Simulation summary

At the one-shot HSE06 on r2SCAN+rVV10 orbitals and geometries level, a free-standing HfO2 slab (parent phase: tetragonal P42/nmc, orientation: (001), cation layers: 2) (indexed using lattice constants 3.6 × 3.6 × 5.2 Å, uncoated, symmetry-restricted variable-cell relaxation in plane, as-cut area basis) (remark: not checked against measurements; keeps its phase only while its symmetry is held; the k-mesh can miss a band edge) shows a mean IE of the two faces of 9.54 eV, an electron affinity χ (two-surface average) of 2.64 eV and a calculated bandgap energy (counting any surface states) of 6.91 eV.
At the one-shot HSE06 on r2SCAN+rVV10 orbitals and geometries level, a free-standing Hf0.5Zr0.5O2 slab (parent phase: tetragonal P42/nmc, orientation: (112), cation layers: 7) (Miller indices referred to a 3.6 × 3.6 × 5.2 Å cell, alternating Hf and Zr planes, clean surface) (remark: not checked against measurements; the film left that phase as it relaxed, and what it became depends on the search; the k-mesh can miss a band edge) shows a mean IE of the two faces of 7.26 eV, an electron affinity χ (two-surface average) of 2.08 eV and a calculated bandgap energy (counting any surface states) of 5.19 eV.